Simulation summary

## PbSi2CGe2 (P3m1)
AM05 results
density of states within about 0.2 eV of the Fermi energy: 0.283 states/eV per atom

## RuCoNiSi6 (ruthenium cobalt nickel silicide) (Imm2), at 8 GPa
LDA results
density of states within about 0.2 eV of the Fermi energy: 0.322 states/eV per atom

## TaSnSe4 (tantalum tin selenide) (P-3m1)
PBE results
density of states within about 0.2 eV of the Fermi energy: 0.340 states/eV per atom

## SnPb3 intermetallic (Fm-3m), on the lattice of ZnPb3
PBEsol results
density of states within about 0.2 eV of the Fermi energy: 0.574 states/eV per atom

## V3PdCu3Mg intermetallic (P4mm), +2.4% biaxial strain in the (001) plane
LDA results
remark: doubtful: the average over energy may be far from the value at the Fermi level itself, and can even change the other way
density of states within about 0.2 eV of the Fermi energy: 0.626 states/eV per atom

## FeNiB2 (Pmc21), +2.25% biaxial strain in the (001) plane
WC results
remark: doubtful
density of states within about 0.2 eV of the Fermi energy: 0.165 states/eV per atom

## Pt4Zn3Ga3 intermetallic (P2/m), +2.4% biaxial strain in the (001) plane
LDA results
density of states within about 0.2 eV of the Fermi energy: 0.371 states/eV per atom

## Ti4HgPbC2 (P-6m2), -0.5% biaxial strain in the (11-20) plane
revPBE results
density of states within about 0.2 eV of the Fermi energy: 0.390 states/eV per atom